{"formula": "Mn substituting for Ru at the Σ7 (321)[-111] symmetric tilt grain boundary in CsCl-type RuAl", "case": "1.0 solute atoms per nm²", "xc": "RPBE", "remark": "not checked against measurements", "segregation energy from the same sort of site in bulk RuAl (negative if bound) (most stable site) [eV]": -0.18}